r²SCAN+rVV10 run on polar orthorhombic (Pca21) Hf0.5Zr0.5O2 with Ti on 12.5% of the cation sites, (111) film at +2% biaxial strain, one quasi-random Hf14Zr14Ti4O64 cell, uniform polarization reversal with oxygen crossing the cation planes, through Pbcm (remark: not checked against measurements) finished: switching barrier = 147.1 meV per formula unit, energy of the reversed state relative to the start, with the dopants left in place = 4.6 meV per formula unit, spontaneous polarization (half the charge switched along c) = 80.7 μC/cm², spontaneous polarization (normal to the film) = 46.2 μC/cm²
LDA run on Pca2₁ Hf₀.₅Zr₀.₅O₂ with 3.12% Y on cation sites and 1.56% H on anion sites, zero external stress, single Zr₁₆Hf₁₅YO₆₃H SQS cell, concerted ferroelectric switching via tetragonal geometry (remark: not checked against measurements) finished: switching barrier = 52.5 meV per formula unit, energy of the reversed state relative to the start, with the dopants left in place = 7.8 meV per formula unit, spontaneous polarization (half the charge switched along c) = 54.4 μC/cm²
LDA run on wurtzite GaN with Mg on 16.7% of the cation sites and Hf on 16.7% of the cation sites, (0001) film at +2% biaxial strain, one quasi-random Ga32Mg8Hf8N48 cell, lowest unconstrained path found for polarization reversal in 48 formula units (remark: not checked against measurements) finished: switching barrier = 79.7 meV per formula unit
LDA run on Pca2_1 ZrO₂:Sc with 6.25% Sc on the cation sublattice and 1.56% compensating plus 3.12% uncompensated V_O on the O sublattice, zero external stress, single Zr₃₀Sc₂O₆₁ SQS cell, concerted ferroelectric switching via tetragonal geometry (remark: not checked against measurements; probably an upper bound) finished: switching barrier = 28.2 meV per formula unit
r²SCAN run on O-doped wurtzite AlN with O on 6.25% of anion sites and charge-compensating vacancies on 2.08% of cation sites, (0001) film at -2% biaxial strain, Al47N45O3 cell, lowest unconstrained path found for polarization reversal in 48 formula units (remark: not checked against measurements) finished: switching barrier = 87.4 meV per formula unit
PBEsol run on polar orthorhombic (Pca21) Hf₀.₂₅Zr₀.₇₅O₂ with Ti on 3.12% of the cation sites, stress-free cell, one SQS of composition Zr₂₄Hf₇TiO₆₄, uniform +P to -P reversal, polar ↔ spacer layers (remark: not checked against measurements; another path to the same state is lower) finished: switching barrier = 92.4 meV per formula unit
HSE06 on r²SCAN+rVV10 geometries run on wurtzite AlN with Be on 8.33% of the cation sites and Zr on 8.33% of the cation sites, stress-free, one quasi-random Al40Be4Zr4N48 cell, lowest unconstrained path found for polarization reversal in 48 formula units (remark: not checked against measurements) finished: switching barrier = 71.7 meV per formula unit
PBEsol run on polar o-Hf₀.₂₅Zr₀.₇₅O₂ with 6.25% of the cations replaced by Mg and 3.12% of the O sites left vacant as compensation, fully relaxed, one Zr₂₃Hf₇Mg₂O₆₂ SQS, uniform shift-across (SA) switching path through Pbcm, O passing through the cation planes (remark: not checked against measurements) finished: switching barrier = 146.7 meV per formula unit, energy of the reversed state relative to the start, with the dopants left in place = 15.6 meV per formula unit, spontaneous polarization (half the charge switched along c) = 68.8 μC/cm²